| Formula | Symmetry | Case | Method | Remark | Result |
|---|---|---|---|---|---|
| HF2⁻ attack on a Ge(OGeH3)(OH)2-OGeH3 cluster representing GeO2 with Ge–O bond rupture in aqueous medium | - | 3 additional explicit H₂O, etchant at 1 mol L⁻¹, associative reaction path | B3LYP-D4/C-PCM | this method missed its lab check | free-energy increase ΔG at 25 °C between the two states identified by ωB97M-V as setting the barrier 32.0 kJ mol⁻¹ |
| amorphous In-Ga-Zn oxide (In:Ga:Zn = 4:1:1) | - | In atom (bonded to 5 O at 2.05 to 2.19 Å) (the higher in coupling of 2 such), defect-free, quenched sample 5 | LAK on r²SCAN geometries | such values missed their lab check, which had only other elements; a learned potential made the glass | ¹¹⁵In C_Q 244 MHz |
| Al2SbAs | P-4m2, #115 | silver at the aluminum position, ordered alloy | DD-RSH-CAM | spin-orbit coupling matters here, and is left out; less sure for a partly filled d or f shell; a less sure level | E(0/-) - E_VBM 0.57 eV; E_CBM - E(0/-) 0.85 eV |
| the reaction BCl* → B* + Cl* on Rh(100) | - | - | rev-vdW-DF2 | the saddle has no imaginary mode on a rigid slab | r(B···Cl) of the scissile bond in the transition structure 2.00 angstrom; net Bader charge on the adsorbate in the activated complex -0.02 e; ZPE(TS) − ZPE(reactant state) -0.01 eV |
| adsorbate-free W (110) facet | - | O atom (bonded to 3 W of the surface) of the adsorbed product of the step OH* → O* + H* (earlier: OH is adsorbed alone), θ = 0.88 nm⁻² | r²SCAN+rVV10 | the product may have lower forms | shortest adsorbate–surface O–W distance 2.02 angstrom; longest O–W(surf) bond length 2.09 angstrom; height relative to the topmost heavy atom of the surface before adsorption 1.2 angstrom |
| CH3Cl adsorbed on Al-terminated NiAl(100) | - | - | rev-vdW-DF2 | - | d_min(Cl–Al), adsorbate Cl to surface Al 2.51 angstrom; r_max(C–H), adsorbate-internal bonds 1.10 angstrom; r(C–Cl) within the adsorbate 1.83 angstrom |
| amorphous Ga-Zn oxide (Ga:Zn = 2:1) | - | Ga atom (bonded to 4 O; 3.76 Å from the defect) at an O vacancy holding one H (charge -1; as H on metal; the missing O was bonded to 2 Ga and 1 Zn; nearest metals Ga at 1.4 Å, Zn at 1.8 Å, Ga at 2.2 Å, Ga at 3.1 Å and Ga at 3.2 Å) | LAK on r²SCAN geometries | such values missed their lab check; a learned potential made the glass; metals trap two of the electrons | C_Q(⁷¹Ga) -24.3 MHz |
| Ru atom dissolved interstitially in amorphous La2Hf2O7 | - | Fermi level at the middle of the band gap | r²SCAN+rVV10 on r²SCAN geometries | not checked against measurements; a learned potential made the glass | most stable charge state 1 e |
| Mg-Ta co-doped wurtzite GaN with 8.33% Mg and 4.17% Ta on the cation sites | - | 0 GPa, one Ga42Mg4Ta2N48 quasirandom supercell, lowest of the unconstrained ferroelectric switching paths found, 48 formula units | r²SCAN+rVV10 | - | transition-state cell volume normalised by the number of cation sites 23.62 Å^3; ratio of lattice constants c/a at the transition state 1.639; calculated band gap (at the transition state) 1.97 eV |
| atomic oxygen incorporated interstitially just below the Si-terminated (021) facet of ZrSi2 | - | c < a < b setting, O coverage 1.6 nm⁻², lowest-energy site at depth ≤ 2.58 Å | rev-vdW-DF2 | - | lowest of the three O normal-mode frequencies in a rigid host 226 cm^-1; O vib. freq. (fixed host, 2nd highest of 3 modes) 433 cm^-1; O vib. freq. (fixed host, max. of 3 modes) 710 cm^-1 |
| diffusion of the pair of substitutional Ru and a vacancy on Ni sites along the (110) twin boundary in MnP-type NiSi | - | - | RPBE | not checked against measurements | energy of the defect at the boundary minus that of the same defect in bulk NiSi -0.49 eV |
| Cl-covered GaN(0001) having three Cl atoms for each four uppermost Ga | - | top Ga atom (originally bonded to 3 N and 2 Cl) carrying 1 NH2 (the surface has 1 Cl fewer), 1.05 nm² slab cell | r²SCAN+rVV10 | the polar slab has an unscreened field | Bader charge of the Ga atom 1.69 e; total Bader charge of the ligands -0.47 e; outward displacement Δz of the gallium atom -0.04 angstrom; minimum Ga-surface bond length 1.95 angstrom; no. of Ga-surface bonds left 3 |
| monoclinic HfO2 | P2_1/c, #14 | complex formed by scandium at the hafnium position and an oxygen vacancy, charge 0, spin 1/2, on the O site with 3 Hf at a mean 2.08 Å, about C1 symmetry, nucleus: Hf with 6 O at 2.04 to 2.22 Å, 3.43 Å from the atom with the most spin | DD-PBE0 on HSE06 geometries | - | integrated spin magnetization in the atom's Voronoi volume 0.208 electrons |
| a-In-Ga-O (cation ratio In:Ga = 1:5) | - | O atom (neighbours Ga at 1.85 Å (which has 4 O), Ga at 1.92 Å (5 O), Ga at 1.98 Å (5 O)), non-defective cell, melt-quench realization 1, spectrum broadened by 1 eV, photon energies calibrated using the experimental ZnO peak | r²SCAN with half a core hole | not checked against measurements; a learned potential made the glass | O K-edge XANES peak height (absolute cross section, peak 1 of 3) 1.12 Mb; O K-edge XANES peak height (absolute cross section, 2nd of 3 peaks) 1.02 Mb; photoabsorption cross-section σ at the 3rd of 3 O K-edge peaks 0.82 Mb |
| SiO2 on Si0.75Ge0.25(110) pseudomorphic to Si | - | Si atom (bonded to 2 O at 1.60 to 1.62 Å, 1 Cl at 2.03 Å and 1 Si at 2.32 Å; bonded to the added Cl; 1.3 Å into the amorphous SiO2 from the interface) at a Si dangling bond (backed by two O and one Si) with added Cl (charge 0; 1.8 Å into the amorphous SiO2 from the interface) in a stack | r²SCAN ΔSCF on HSE06 geometries | atoms' shifts narrowly missed their lab check; one small model of the interface; the frozen core made Si's shifts 12% too large in test molecules | Si 2p core-level shift relative to the same atom in the defect-free structure 0.62 eV |
| transition state for the gas-phase protolysis reaction GeH4 + HN(CH3)2 → GeH3N(CH3)2 + H2 | - | reaction path with spin multiplicity 1 | ωB97X-D3(BJ) | - | imaginary-mode wavenumber (magnitude) 1305 cm^-1; r_Ge–H (extra reactant–reactant bond) 2.11 angstrom; MBO of the extra Ge–H bond between the two reactants 0.13; Hirshfeld fragment charge (first reactant) -0.17 e |
| 4H-SiC | - | complex formed by gallium at the silicon position and the hydrogen interstitial, 4H polytype, charge -1, spin 1/2, on the quasi-cubic site of Si, about Cs symmetry, nucleus: Si with 4 C at 1.88 to 1.89 Å, 3.97 Å from the atom with the most spin | r²SCAN on HSE06 geometries | this charge is never the stable one | integrated spin magnetization in the atom's Voronoi volume 0.017 electrons |
| a-Ga-Zn-O (cation ratio Ga:Zn = 1:1) | - | Ga atom (bonded to 4 O at 1.83 to 1.96 Å), quenched sample no. 5, free of defects | r²SCAN with semicore states | such values missed their lab check; a learned potential made the glass | C_Q(⁷¹Ga) -23.6 MHz |
| amorphous form of In2O3 | - | In atom (neighbours O at 2.07, 2.10, 2.11, 2.22, 2.25 and 2.57 Å; nearest metal In at 3.05 Å), quenched sample no. 6, free of defects | r²SCAN | not checked against measurements; a learned potential made the glass | In 1s binding energy shift without final-state effects, relative to the In average in the defect-free film -0.05 eV |
| adsorbate-free Al (111) facet | - | Al atom (in C2H6Al; bonded to 2 C, and to 2 Al of the surface) of the adsorbed product of the step AlHMe2 → AlMe2* + H*, θ = 0.91 nm⁻² | PBEsol ΔSCF on r²SCAN+rVV10 geometries | not checked against measurements; the product may have lower forms | core-level Al 2p3/2 binding-energy shift (relative to Al bonded to H and 2 C in gaseous AlHMe2, after adding the adsorbate-free surface's work function) -3.26 eV |
| the reaction H2O2* → OOH* + H* on Ir(111) precovered with 2.5 Me-amd per nm² | - | 1.61 nm² cell, Me-amd: N,N'-dimethylacetamidinate | harmonic transition-state theory on rev-vdW-DF2 | this method missed its lab check on clean surfaces' barriers | lg(k_fwd/s⁻¹) at 200 °C 9.0; lg(k_fwd/s⁻¹) at 300 °C 9.5; lg(k_fwd/s⁻¹) at 400 °C 9.8 |
| the reaction CH3CH(CH3)OH* → CH3CH(CH3)O* + H* on Ru(0001) precovered with 1.3 PhEt per nm² | - | 1.59 nm² cell, PhEt: ethylbenzene | optB88-vdW//rev-vdW-DF2 | the same calculation in rev-vdW-DF2 missed its lab check on clean surfaces' barriers; any barrier to entering the layer is left out | saddle-point energy with respect to the gaseous reactant -0.26 eV |
| aqueous Sc-O scission with HCl as the etching species (Sc(OH)2(H2O)-OSc(OH)2(H2O) cluster for Sc2O3) | - | 3 extra explicit H2O, [preassociated etchant] = 1 M, via initial coordination of the entering group to the metal | r²SCAN-D4/SMD//B3LYP-D4 | this method missed its lab check; includes the metal's uptake of water; the metal may hold too few waters; forms with a further bridge, which can be much lower, were left out | Gibbs energy change ΔG for forming the prereaction complex from the separated reactants at 25 °C -115.7 kJ mol⁻¹; Gibbs free energy of the intermediate (bond intact, new non-water ligand on the metal) relative to the separated reactants at 25 °C -123.4 kJ mol⁻¹; relative free energy of TS2 at 25 °C (Sc-O cleavage, separated reactants taken as zero) -83.9 kJ mol⁻¹; free energy of the product complex with respect to the isolated reactants at 25 °C -92.5 kJ mol⁻¹ |
| α-GeSe | Pnma, #62 | manganese interstitial | r²SCAN+rVV10 | this charge state isn't settled | Bader charge of the Mn atom in charge state +2 1.09 e; Bader charge of the Mn atom in charge state 0 1.00 e; Bader charge of the Mn atom in charge state -1 0.96 e |